Computed values

| crystal | case | theory | remark | result |
|---|---|---|---|---|
| Si(111), with one Cl on each top Si atom | F atom (bonded to Si of the surface; F-surface Si 1.64 Å) of reacted XeF2 (split into Xe (with no bond to the surface) and 2 × F (on Si)), coverage 0.87 per nm² | PBEsol ΔSCF on r2SCAN+rVV10 geometries | its lab check passed, but had no case like this; other products may be lower | core-level F 1s binding energy (from the vacuum level of the adsorbate-free surface, calibrated to one measured line) 691.42 eV |
| SiO<sub>2</sub>/Al<sub>0.25</sub>Ga<sub>0.75</sub>N system (polar Al<sub>0.25</sub>Ga<sub>0.75</sub>N orientations) | added F atom (bonded to 1 Al at 1.67 Å; 0.8 Å into the amorphous SiO2 from the interface at the metal face (0001) of Al0.25Ga0.75N) at a Ga dangling bond (backed by three N) with added F (charge 0; at the interface at the metal face (0001) of Al0.25Ga0.75N) in a stack | HSE06 ΔSCF | atoms' shifts narrowly missed their lab check; one small model of the interface; the passivant doesn't stay bonded at the defect; the defect has rebonded away from its first site | core-level F 1s binding energy (from the valence band maximum of Al0.25Ga0.75N, calibrated to one measured line) 681.83 eV |
| amorphous Al<sub>2</sub>O<sub>3</sub> film on amorphous InGaZnO<sub>4</sub> | added F atom (bonded to 2 Al at 1.83 to 1.98 Å with an angle of 134°; 0.1 Å into the amorphous Al2O3 from the interface) at an O vacancy with added 2 F (charge 0; 0.5 Å into the amorphous Al2O3 from the interface) in a stack | HSE06 ΔSCF | atoms' shifts narrowly missed their lab check; one small model of the interface; includes a wider rearrangement of the stack; atoms move off their sites | core-level F 1s binding energy (on a scale that puts the mean O 1s line of the amorphous Al2O3 at 531 eV, calibrated to one measured line of each element) 685.86 eV |
| orthorhombic-phase Hf<sub>0.5</sub>Zr<sub>0.5</sub>O<sub>2</sub> with TiN(111) top and bottom electrodes and 5.6 O atoms added per nm² | added F atom (bonded to 5 Ti at 2.06 to 2.52 Å; 1.6 Å into the electrode from the electrode's outer plane that the polarization points towards) at interstitial F (1.6 Å into the electrode from the electrode's outer plane that the polarization points towards) in a stack | PBEsol ΔSCF on r2SCAN geometries | atoms' shifts narrowly missed their lab check; one small model of the interface; the oxide has a head-to-head domain wall; includes a wider rearrangement of the stack; atoms move off their sites; the defect has rebonded away from its first site | core-level F 1s binding energy (from the Fermi level, calibrated to one measured line) 686.01 eV |
| a-HfO<sub>2</sub> with OH coverage of 6.7 nm⁻² | F atom (bonded to Ta, and to Hf of the surface; F-Ta 2.05 Å, F-surface Hf 2.15 Å) of intact adsorbed TaF5, adsorption density 0.84 nm⁻² | HSE06 ΔSCF on r2SCAN+rVV10 geometries | its lab check passed, but had no case like this; one small patch, and a learned potential made the glass | core-level F 1s binding energy (from the vacuum level of the adsorbate-free surface, calibrated to one measured line) 690.41 eV |
| amorphous Si<sub>3</sub>N<sub>4</sub> slab with 4.3 F/nm² and 4.3 NH/nm² on its surface | F atom (bonded to Si of the surface) of reacted WF6 (split into F5W (on N) and F (on Si)), adsorption density 0.86 nm⁻² | r2SCAN ΔSCF on r2SCAN+rVV10 geometries | its lab check passed, but had no case like this; one small patch, and a learned potential made the glass; the surface is metastable, as it has a lower form; other products may be lower | core-level F 1s binding energy (from the vacuum level of the adsorbate-free surface, calibrated to one measured line) 691.19 eV |
| clean α-Al<sub>2</sub>O<sub>3</sub>(0001) | F atom (bonded to Al of the surface) of reacted SF4 (split into F3S (on O) and F (on Al)), adsorption density 0.73 nm⁻² | PBEsol ΔSCF on r2SCAN+rVV10 geometries | its lab check passed, but had no case like this; other products may be lower | core-level F 1s binding energy (from the vacuum level of the adsorbate-free surface, calibrated to one measured line) 689.53 eV |
| bare Al(111) surface | F atom (bonded to C; one of 2 alike) of intact adsorbed CF2, adsorption density 0.91 nm⁻² | RPBE ΔSCF on r2SCAN+rVV10 geometries | its lab check passed, but had no case like this; at best metastable, as a reacted form is lower | core-level F 1s binding energy (from the Fermi level, calibrated to one measured line) 685.63 eV |
| adsorbate-free hexagonal La<sub>2</sub>O<sub>3</sub>(0001) | F atom (bonded to 2 La of the surface) of reacted SF6 (split into F4S (on La) and 2 × F (on La)), adsorption density 0.83 nm⁻² | HSE06 ΔSCF on r2SCAN+rVV10 geometries | its lab check passed, but had no case like this; other products may be lower; a little less sure, as it converged slowly | core-level F 1s binding energy (from the vacuum level of the adsorbate-free surface, calibrated to one measured line) 688.55 eV |
| bare Cu(100) surface | F atom (bonded to 2 Cu of the surface; one of 2 alike) of reacted NF3 (split into FN (on Cu) and 2 × F (on Cu)), adsorption density 0.99 nm⁻² | PBEsol ΔSCF on r2SCAN+rVV10 geometries | its lab check passed, but had no case like this; other products may be lower | core-level F 1s binding energy (from the Fermi level, calibrated to one measured line) 682.90 eV |
| GeO<sub>2</sub>/Ge(001) interface | added F atom (bonded to 1 Ge at 1.73 Å; 0.7 Å into the amorphous GeO2 from the interface) at a Ge dangling bond (backed by two Ge and one O) with added F (charge 0; 0.1 Å into the Ge from the interface) in a stack | HSE06 ΔSCF | atoms' shifts narrowly missed their lab check; one small model of the interface | core-level F 1s binding energy (from the valence band maximum of Ge, calibrated to one measured line) 683.91 eV |
| bare C54-TiSi2(001) | F atom (bonded to C, and to Ti of the surface) of intact adsorbed CF3, coverage 0.64 per nm² | r2SCAN ΔSCF on r2SCAN+rVV10 geometries | its lab check passed, but had no case like this; the thin slab distorts; the surface is metastable, as it has a lower form | core-level F 1s binding energy (from the Fermi level, calibrated to one measured line) 687.29 eV |
| amorphous HfO<sub>2</sub> film on amorphous InGa<sub>3</sub>Zn<sub>2</sub>O<sub>8</sub> | added F atom (bonded to 1 Hf at 1.95 Å; 1.0 Å into the amorphous InGa3Zn2O8 from the interface) at an O vacancy with added 2 F (charge 0; 1.4 Å into the amorphous InGa3Zn2O8 from the interface) in a stack | HSE06 ΔSCF | atoms' shifts narrowly missed their lab check; one small model of the interface; includes a wider rearrangement of the stack | core-level F 1s binding energy (from the valence band maximum of amorphous InGa3Zn2O8, calibrated to one measured line) 681.13 eV |
| NH/TiN(111) (1 ML, bulk-continuation N sites) | F atom (in F5W; bonded to W; accepting 2 H bonds from N; one of 4 alike) of the adsorbed product of the step N-H* + WF6 → N-WF5* + HF, adsorption density 1.08 nm⁻² | RPBE ΔSCF on r2SCAN+rVV10 geometries | its lab check passed, but had no case like this; an idealized termination; the product may have lower forms | core-level F 1s binding energy (from the Fermi level, calibrated to one measured line) 684.88 eV |
| clean anatase TiO<sub>2</sub>(101) | F atom (bonded to Mo; F-Mo 1.83 Å; one of 2 alike) of intact adsorbed MoF6, adsorption density 0.86 nm⁻² | HSE06 ΔSCF on r2SCAN+rVV10 geometries | its lab check passed, but had no case like this; at best metastable, as a reacted form is lower | core-level F 1s binding energy (from the vacuum level of the adsorbate-free surface, calibrated to one measured line) 690.82 eV |